{"formula": "Pm-3m SrTiO3(100) on Fd-3m Ge(110), fit 3", "xc": "r2SCAN+rVV10 with HSE06 band edges", "valence offset (film less substrate) [eV]": -3.25, "conduction offset (film less substrate) [eV]": -0.585}
{"formula": "orthorhombic AlGaN2(100) [wurtzite (11-20)] deposited on orthorhombic Ta3N5(110)", "xc": "r2SCAN+rVV10 with HSE06 band edges", "valence offset (film less substrate) [eV]": -0.208, "conduction offset (film less substrate) [eV]": 1.95}
{"formula": "cubic ZnAl2O4(100) deposited on monoclinic Al2O3(100)", "xc": "r2SCAN+rVV10 with HSE06 band edges", "valence offset (film less substrate) [eV]": -2.17, "conduction offset (film less substrate) [eV]": -2.77}
{"formula": "cubic GaSb(110) deposited on cubic SnTe(110)", "xc": "r2SCAN+rVV10 with HSE06 band edges", "valence offset (film less substrate) [eV]": -0.119, "conduction offset (film less substrate) [eV]": 0.241}
{"formula": "hexagonal AlN(11-20) deposited on cubic BeS(110)", "xc": "r2SCAN+rVV10 with HSE06 band edges", "valence offset (film less substrate) [eV]": -1.25, "conduction offset (film less substrate) [eV]": 0.317}
{"formula": "Fm-3m SrF2(110) on Fd-3m Gd2Ti2O7(110)", "xc": "r2SCAN+rVV10 with HSE06 band edges", "remark": "4f levels left out", "valence offset (film less substrate) [eV]": -2.70, "conduction offset (film less substrate) [eV]": 1.88}
{"formula": "P-3m1 HfSe2(0001) on P-3m1 HfS2(0001)", "xc": "r2SCAN+rVV10 with HSE06 band edges", "valence offset (film less substrate) [eV]": 1.14, "conduction offset (film less substrate) [eV]": 0.290}
{"formula": "Pnma GeSe(100) on Pnma SnS(100)", "xc": "r2SCAN+rVV10 with HSE06 band edges", "valence offset (film less substrate) [eV]": -0.184, "conduction offset (film less substrate) [eV]": -0.0806}
{"formula": "cubic ZnS(111)B deposited on orthorhombic ThS2(001), coincidence cell 2", "xc": "r2SCAN+rVV10 with HSE06 band edges", "valence offset (film less substrate) [eV]": -0.280, "conduction offset (film less substrate) [eV]": 1.48}
{"formula": "tetragonal ZnCN2(110) deposited on cubic CdS(110)", "xc": "r2SCAN+rVV10 with HSE06 band edges", "valence offset (film less substrate) [eV]": -0.423, "conduction offset (film less substrate) [eV]": 2.39}
{"formula": "Fm-3m LiCl(100) on Immm CsS(010), fit 3", "xc": "r2SCAN+rVV10 with HSE06 band edges", "valence offset (film less substrate) [eV]": -3.32, "conduction offset (film less substrate) [eV]": 1.87}
{"formula": "hexagonal Si3N4(10-10) deposited on tetragonal CuAlS2(101)", "xc": "r2SCAN+rVV10 with HSE06 band edges", "valence offset (film less substrate) [eV]": -1.16, "conduction offset (film less substrate) [eV]": 1.49}